GGA-PBEsol run on polar Pca2₁ phase of HfO2 with 12.5 cat.% V and N on 6.25% of anion sites, stress-free, Hf28V4O60N4 SQS supercell, one configuration (remark: not checked against measurements) finished: bulk modulus (Voigt–Reuss–Hill average) = 176 GPa, polycrystalline shear modulus in the Hill approximation = 81 GPa
GGA-PBEsol run on polar orthorhombic (Pca21) HfO2 with Mg on 3.12% of the cation sites and Mo on 3.12% of the cation sites, stress-free, Hf30MgMoO64 SQS supercell, one configuration (remark: not checked against measurements) finished: bulk modulus (Voigt–Reuss–Hill average) = 205 GPa, polycrystalline shear modulus in the Hill approximation = 107 GPa
DFT-LDA run on Hf0.5Zr0.5O2:Pr (Pca2₁, 12.5% cation-site substitution, 3.12% of O sites vacant for charge balance), stress-free, Hf14Zr14Pr4O62 SQS supercell, one configuration (remark: not checked against measurements) finished: bulk modulus (Voigt–Reuss–Hill average) = 212 GPa, polycrystalline shear modulus in the Hill approximation = 88 GPa
r2SCAN+rVV10 run on polar orthorhombic (Pca21) HfO2 with Sr on 6.25% of the cation sites and W on 6.25% of the cation sites, stress-free, one quasi-random Hf28Sr2W2O64 cell (remark: not checked against measurements) finished: bulk modulus (Voigt–Reuss–Hill average) = 203 GPa, polycrystalline shear modulus in the Hill approximation = 106 GPa
DFT-LDA run on polar orthorhombic (Pca21) ZrO2 with La on 12.5% of the cation sites and Mo on 6.25% of the cation sites, stress-free, Zr26La4Mo2O64 SQS supercell, one configuration (remark: not checked against measurements; uncertain, as one strain is very soft) finished: bulk modulus (Voigt–Reuss–Hill average) = 191 GPa, polycrystalline shear modulus in the Hill approximation = 78 GPa
r2SCAN+rVV10 run on monoclinic HfO2 (P21/c) alloyed with Ca and Nb at 6.25% and 12.5% of the metal sites, respectively, stress-free, Hf26Nb4Ca2O64 SQS supercell, one configuration (remark: not checked against measurements) finished: bulk modulus (Voigt–Reuss–Hill average) = 181 GPa, polycrystalline shear modulus in the Hill approximation = 99 GPa
r2SCAN+rVV10 run on Hf0.25Zr0.75O2:Ba (Pca2₁, 3.12% cation-site substitution, 1.56% of O sites vacant for charge balance), stress-free, Zr24Hf7BaO63 SQS supercell, one configuration (remark: not checked against measurements) finished: bulk modulus (Voigt–Reuss–Hill average) = 199 GPa, polycrystalline shear modulus in the Hill approximation = 104 GPa
DFT-LDA run on polar orthorhombic (Pca21) Hf0.5Zr0.5O2 with Al on 6.25% of the cation sites and P on 6.25% of the cation sites, stress-free, Hf14Zr14Al2P2O64 SQS supercell, one configuration (remark: not checked against measurements; uncertain, as one strain is very soft) finished: bulk modulus (Voigt–Reuss–Hill average) = 200 GPa, polycrystalline shear modulus in the Hill approximation = 90 GPa
r2SCAN meta-GGA run on Hf0.5Zr0.5O2:Tb (Pca2₁, 6.25% cation-site substitution, 1.56% of O sites vacant for charge balance), stress-free, Hf15Zr15Tb2O63 SQS supercell, one configuration (remark: not checked against measurements) finished: bulk modulus (Voigt–Reuss–Hill average) = 206 GPa, polycrystalline shear modulus in the Hill approximation = 102 GPa
HSE06 hybrid DFT run on Pca21-phase Hf0.5Zr0.5O2 doped with 6.25% Al and 3.12% Ti (cation-site basis) and containing 1.56% compensating O vacancies (O-site basis), stress-free, Zr15Hf14Al2TiO63 SQS supercell, one configuration (remark: not checked against measurements; uncertain, as one strain is very soft) finished: bulk modulus (Voigt–Reuss–Hill average) = 184 GPa, polycrystalline shear modulus in the Hill approximation = 83 GPa
DFT-LDA run on polar orthorhombic (Pca21) Hf0.5Zr0.5O2 with Al on 9.38% of the cation sites and V on 9.38% of the cation sites, stress-free, Hf13Zr13Al3V3O64 SQS supercell, one configuration (remark: not checked against measurements) finished: bulk modulus (Voigt–Reuss–Hill average) = 192 GPa, polycrystalline shear modulus in the Hill approximation = 77 GPa
DFT-LDA run on polar orthorhombic (Pca21) Hf0.5Zr0.5O2 with Ho on 12.5% of the cation sites and compensating vacancies on 3.12% of the O sites, stress-free, one quasi-random Hf14Zr14Ho4O62 cell (remark: not checked against measurements) finished: bulk modulus (Voigt–Reuss–Hill average) = 223 GPa, polycrystalline shear modulus in the Hill approximation = 90 GPa
DFT-LDA run on Hf0.5Zr0.5O2:K (Pca2₁, 6.25% cation-site substitution, 4.69% of O sites vacant for charge balance), stress-free, Hf15Zr15K2O61 SQS supercell, one configuration (remark: not checked against measurements; a more distorted form of the stress-free polar phase is lower) finished: bulk modulus (Voigt–Reuss–Hill average) = 197 GPa, polycrystalline shear modulus in the Hill approximation = 95 GPa
DFT-LDA run on polar orthorhombic (Pca21) Hf0.5Zr0.5O2 with Tm on 6.25% of the cation sites and compensating vacancies on 1.56% of the O sites, stress-free, one quasi-random Hf15Zr15Tm2O63 cell (remark: not checked against measurements) finished: bulk modulus (Voigt–Reuss–Hill average) = 227 GPa, polycrystalline shear modulus in the Hill approximation = 106 GPa
DFT-LDA run on polar Pca2₁ phase of Hf0.5Zr0.5O2 with 3.12 cat.% Sc and H on 1.56% of anion sites, stress-free, Zr16Hf15ScO63H SQS supercell, one configuration (remark: not checked against measurements) finished: bulk modulus (Voigt–Reuss–Hill average) = 229 GPa, polycrystalline shear modulus in the Hill approximation = 113 GPa
DFT-LDA run on polar orthorhombic (Pca21) HfO2 with Al on 6.25% of the cation sites and W on 3.12% of the cation sites, stress-free, Hf29Al2WO64 SQS supercell, one configuration (remark: not checked against measurements; uncertain, as one strain is very soft) finished: bulk modulus (Voigt–Reuss–Hill average) = 220 GPa, polycrystalline shear modulus in the Hill approximation = 112 GPa
GGA-PBEsol run on polar orthorhombic (Pca21) Hf0.5Zr0.5O2 with Ga on 3.12% of the cation sites and P on 3.12% of the cation sites, stress-free, Hf15Zr15GaPO64 SQS supercell, one configuration (remark: not checked against measurements) finished: bulk modulus (Voigt–Reuss–Hill average) = 192 GPa, polycrystalline shear modulus in the Hill approximation = 92 GPa
GGA-PBEsol run on polar orthorhombic (Pca21) ZrO2 with Si on 3.12% of the cation sites and Ce on 3.12% of the cation sites, stress-free, Zr30SiCeO64 SQS supercell, one configuration (remark: not checked against measurements; uncertain, as one strain is very soft) finished: bulk modulus (Voigt–Reuss–Hill average) = 196 GPa, polycrystalline shear modulus in the Hill approximation = 92 GPa
r2SCAN+rVV10 run on monoclinic (P21/c) HfO2 with Mg on 3.12% of the cation sites and Nb on 6.25% of the cation sites, stress-free, one quasi-random Hf29Nb2MgO64 cell (remark: not checked against measurements) finished: bulk modulus (Voigt–Reuss–Hill average) = 186 GPa, polycrystalline shear modulus in the Hill approximation = 101 GPa
r2SCAN+rVV10 run on polar orthorhombic (Pca21) ZrO2 with Ba on 6.25% of the cation sites and Nb on 12.5% of the cation sites, stress-free, Zr26Nb4Ba2O64 SQS supercell, one configuration (remark: not checked against measurements) finished: bulk modulus (Voigt–Reuss–Hill average) = 174 GPa, polycrystalline shear modulus in the Hill approximation = 92 GPa
r2SCAN meta-GGA run on polar orthorhombic (Pca21) ZrO2 with Sc on 6.25% of the cation sites and W on 3.12% of the cation sites, stress-free, one quasi-random Zr29Sc2WO64 cell (remark: not checked against measurements) finished: bulk modulus (Voigt–Reuss–Hill average) = 189 GPa, polycrystalline shear modulus in the Hill approximation = 102 GPa
GGA-PBEsol run on Hf0.25Zr0.75O2:La (Pca2₁, 6.25% cation-site substitution, 1.56% of O sites vacant for charge balance), stress-free, Zr23Hf7La2O63 SQS supercell, one configuration (remark: not checked against measurements) finished: bulk modulus (Voigt–Reuss–Hill average) = 195 GPa, polycrystalline shear modulus in the Hill approximation = 94 GPa
r2SCAN+rVV10 run on polar Pca2₁ phase of Hf0.5Zr0.5O2 with 3.12 cat.% Al and H on 1.56% of anion sites, stress-free, Zr16Hf15AlO63H SQS supercell, one configuration (remark: not checked against measurements) finished: bulk modulus (Voigt–Reuss–Hill average) = 214 GPa, polycrystalline shear modulus in the Hill approximation = 112 GPa
r2SCAN+rVV10 run on monoclinic (P21/c) Hf0.5Zr0.5O2 with Sr on 3.12% of the cation sites, compensating vacancies on 1.56% of the O sites and uncompensated vacancies on 1.56% of the O sites, stress-free, one quasi-random Zr16Hf15SrO62 cell (remark: not checked against measurements) finished: bulk modulus (Voigt–Reuss–Hill average) = 168 GPa, polycrystalline shear modulus in the Hill approximation = 92 GPa